Task: estimate the PBEsol ΔSCF on r2SCAN+rVV10 geometries result for an N atom (bonded to 2 C and Si, and to Hf of the surface) of intact adsorbed SiMe2(NMe2)2 on bare m-HfO2(001) surface (coverage = 0.95/nm2) (remark: not checked against measurements; the surface is metastable, as it has a lower form; a bond of the surface opens).
Answer: ΔBE(N 1s) relative to N bonded to 2 C and 1 Si in Me2Si(NMe2)2(g) 1.26 eV